First-principles data

The (001) surface plane of SmMoRuSi2 (I-4m2) was studied in GGA-PBEsol, where its E_vac − EF equals 2.82 eV.
Within r²SCAN, the (11-22) surface plane of LaBeGa (P-6m2) is found to have an E_vac − EF of 3.31 eV.